| formula | case | functional | remark | log10 of an upper bound on the high-pressure rate constant in s⁻¹ (200 °C) | log10 of an upper bound on the high-pressure rate constant in s⁻¹ (300 °C) | log10 of an upper bound on the high-pressure rate constant in s⁻¹ (400 °C) |
|---|---|---|---|---|---|---|
| gas-phase reaction AgCl(thf) → AgCl + THF | thf: tetrahydrofuran | a collision-limit estimate on ωB97M-V//PBE0-D3(BJ) | not checked against measurements | 7.4 | 9.1 | 10.4 |
| gas-phase reaction Cu(C5Me5)2 → Cu(C5Me5) + C5Me5 | - | a collision-limit estimate on ωB97M-V//PBE0-D3(BJ) | not checked against measurements; the functionals disagree widely | -2.9 | 1.1 | 3.9 |